DFT results

## polar Pca2_1 ZrO₂(001) slab between the Ti faces of two TiN(111) electrodes shorted together, 8 cation planes thick, rock-salt TiN strained to fit the film, abrupt single-domain model, polarization counted from cubic fluorite, with 1/2 O added and 1/2 H added for each outermost cation at its top interface, polarized away from the top interface
r2SCAN+rVV10 results
remark: not checked against measurements
out-of-plane strain in the film's middle (relative to the bulk at the same in-plane lattice): 0.2 %
mean out-of-plane polar cation-anion offset in the bulk: 0.29 Å